## V2MoCu (P4/nmm)
GGA-PBEsol results
lowest q = 0 optical phonon frequency ν$_{opt}$ (minus sign if imaginary): 62.70 cm^-1
phonon resistivity ρ$_{ph}$ perpendicular to c at T = 300 K: 18.67 micro-ohm cm
ρ$_{ph}$(300 K) along c: 32.97 micro-ohm cm
λ$_{ep}$: 0.371
conduction-electron mean free path at 300 K: 7.638 nm

## CaO2 (C2/c)
GGA-PBEsol results
lowest q = 0 optical phonon frequency ν$_{opt}$ (minus sign if imaginary): 166.9 cm^-1
κ$_{l}$,avg (300 K): 12.02 W/(m K)
mean phonon thermal conductivity κ$_{ph}$ at 300 K, excluding phonon-isotope scattering: 12.19 W/(m K)

## Ta$_{2}$V$_{3}$Cr (R$\bar{3}$m, rhombohedral), same cell size and shape as Zr$_{2}$V$_{3}$Cr
MACE-MPA-0 (machine-learned potential) results
remark: doubtful: it relaxed to a cell whose proportions differ from the given one's by over 8%
lowest q = 0 optical phonon frequency ν$_{opt}$ (minus sign if imaginary): 104.4 cm^-1

## RbLaF$_{4}$ (P4/mmm, tetragonal)
PET-MAD-S 1.6 (machine-learned potential) results
lowest q = 0 optical phonon frequency ν$_{opt}$ (minus sign if imaginary): 91.57 cm^-1
κ$_{l}$,avg (300 K): 3.855 W/(m K)
in-plane (⊥ c) lattice thermal conductivity at 300 K: 4.483 W/(m K)
c-axis lattice thermal conductivity at 300 K: 2.600 W/(m K)
mean phonon thermal conductivity κ$_{ph}$ at 300 K, excluding phonon-isotope scattering: 3.860 W/(m K)

## Ba4CaTe5 (I4/mmm), +0.8% biaxial strain in the (110) plane
PET-OMat-S (machine-learned potential) results
lowest q = 0 optical phonon frequency ν$_{opt}$ (minus sign if imaginary): 22.28 cm^-1

## RbRhTe$_{2}$ (R$\bar{3}$m, rhombohedral)
GGA-PBEsol results
lowest q = 0 optical phonon frequency ν$_{opt}$ (minus sign if imaginary): 63.09 cm^-1

## TlScF6 (R-3), +3.6% uniaxial strain along [0001]
r²SCAN results
remark: doubtful: two programs disagree under PBEsol
lowest q = 0 optical phonon frequency ν$_{opt}$ (minus sign if imaginary): 99.59 cm^-1
signed birefringence (n$_{ε}$ − n$_{ω}$): 0.054

## Sc$_{2}$Ru$_{2}$Al (Immm, orthorhombic), under biaxial strain of -0.8% in the (001) plane
r²SCAN results
lowest q = 0 optical phonon frequency ν$_{opt}$ (minus sign if imaginary): 114.0 cm^-1

## CsSrH$_{2}$F (P4/mmm, tetragonal), under 1 GPa
r²SCAN results
lowest q = 0 optical phonon frequency ν$_{opt}$ (minus sign if imaginary): 52.19 cm^-1
mean high-frequency relative permittivity: 2.788
zero-frequency electronic refractive index (directional average): 1.670
signed birefringence (n$_{ε}$ − n$_{ω}$): -0.008

## Y2LuAlO (P4/mmm), at 5 GPa
HSE results
lowest q = 0 optical phonon frequency ν$_{opt}$ (minus sign if imaginary): 127.7 cm^-1

## NaAgF$_{2}$ (P2$_{1}$/m, monoclinic), +2% uniaxial deformation along [100], cell otherwise fixed
r²SCAN results
lowest q = 0 optical phonon frequency ν$_{opt}$ (minus sign if imaginary): 65.77 cm^-1
mean high-frequency relative permittivity: 2.821
zero-frequency electronic refractive index (directional average): 1.680

## alpha-BiFeO$_{3}$
MACE-MPA-0 (machine-learned potential) results
lowest q = 0 optical phonon frequency ν$_{opt}$ (minus sign if imaginary): 82.23 cm^-1